formula & space group & method & result \\
\hline
Cs2HgSn3Se8 & P212121 & vdW-DF2 & formation energy -0.6 eV/atom \\
perovskite NaMnF3 & - & r2SCAN+D4 & elastic constant C33 96.1 GPa; elastic constant C44 21.6 GPa; elastic constant C66 28.0 GPa \\